crystal & symmetry & case & functional & remark & result \\
\hline
cubic rhodium aluminide & Pm$\bar{3}$m & vacancy-assisted Si migration, from substitutional Si on the Rh sublattice plus an Rh vacancy, the most stable pair having Si on an Al site & RPBE on r2SCAN geometries & the same calculation in r2SCAN missed its lab check; an upper bound & diffusion activation energy at constant vacancy concentration 2.52 eV \\
tetragonal titanium aluminide & P4/mmm & freestanding nanowire (growth direction [110], diameter 1.71 nm), 4-atom-cell indexing, 40-atom period of composition Al$_{20}$Ti$_{20}$, T = 300 K, transport along the wire axis, atomic-sphere projection & DFT (r2SCAN) & magnetic here, unlike the bulk, perhaps spuriously & fraction of the ballistic conductance carried by undercoordinated atoms 50.0 % \\
zinc-blende ZnS(110), with one H2S for each top Zn, a third of them split into SH and H & - & band of the wag of SH2 bonded to Zn (the lower in wavenumber of 2 such; one mode per cell) at the reacting site before the step S-H* + MoO2Cl2 → S-MoO2Cl* + HCl, 1.2 nm² cell & r2SCAN+rVV10 & - & harmonic vibrational frequency 523 1/cm; harmonic frequency ω of the deuterated analog (D for H) 380 1/cm \\
tungsten-doped cubic SrTiO$_{3}$ (space group Pm-3m), 6.25% Ti-site substitution, 1.0×10²¹ cm⁻³ & - & periodic dopants in charge state q = 0, undoped lattice parameters from r2SCAN & DFT (r2SCAN) & not checked against measurements & (E$_{F}$ − E$_{CBM}$)_SOC − (E$_{F}$ − E$_{CBM}$)_noSOC for the rigid-band pristine host with the same number of electrons 0.010 eV \\
freestanding Hf$_{0.5}$Zr$_{0.5}$O$_{2}$ membrane with ($\bar{1}$11) faces and 6 cation layers, derived from the monoclinic P21/c polymorph & - & Hf/Zr alternating planes, non-passivated, 2 Dy_Hf and 1 V_O in each 44 Å² cell, dopants placed in the outermost cation layer & one-shot HSE06 on r2SCAN+rVV10 orbitals and geometries & not checked against measurements; the k-mesh can miss a band edge; 4f levels left out & E$_{vac}$ − E$_{VBM}$ at the surface closest to the dopants 6.49 eV; far-side ionization potential (IP) 7.59 eV; E$_{EA}$ at the dopant-side face 1.50 eV; far-side electron affinity 2.60 eV; calculated E$_{gap}$ (counting any surface states) 4.99 eV \\
SiO$_{2}$ (amorphous, OH surface density 4.1/nm²) & - & etch step (*O)3SiF + PF5(g) → (*O)2SiF2 + *OPF4 (PF5 breaking the Si-O back bond), cleavage of the 1.60 Å bond of the Si initially coordinated by F at 1.58 Å and O at 1.60, 1.61 and 1.63 Å, cell area 1.45 nm² & r2SCAN+rVV10 & not checked against measurements; one patch of a glass that a learned potential made; one site of one small amorphous model; the reference surface relaxed to a lower form; the surface is metastable, as it has a lower form & adsorption energy of the pre-reaction complex (negative if exothermic) -0.46 eV; E(product) − E(separated reactants) 0.02 eV; ΔE$_{r}$ for the best of the sites examined (separated reactants to product) -1.58 eV \\
a Si dangling bond (backed by one Ge, one O and one Si) near the interface of HfO2/SiO2 on Si0.5Ge0.5(001) strained to Si & - & 0.4 Å into the Si0.5Ge0.5 from interface 4, the lower (001) face of Si0.5Ge0.5 against SiO2, total charge 0, reaction: Si-H + HF → Si-F + H2 & DFT (r2SCAN) & one path at one site in one model; not checked against measurements & initial state (IS) energy with the noninteracting neutral passivated defect and HF gas molecule as the reference -0.57 eV; transition-state energy E$_{TS}$ referenced to the isolated neutral passivated dangling bond and HF(g) 1.03 eV; energy of the reaction end point, taking the isolated charge-neutral passivated site plus HF(g) as zero -1.56 eV; reaction energy from isolated reactants to isolated products -1.37 eV \\
near-interface C interstitial in the nitrided SiO$_{2}$/4H-SiC(11$\bar{2}$0) stack & - & 0.9 Å into the 4H-SiC from interface 2, bonded to 1 O at charge +2, bonded to 1 N + 3 Si at charge -2 & hybrid DFT (HSE06) & one site in one model; this method missed its lab check & Fermi level above the amorphous SiO$_{2}$ VBM at which charge states 0 and -1 have equal formation energy 5.44 eV; CTL (0/-1) depth below the a-SiO$_{2}$ CBM 2.04 eV \\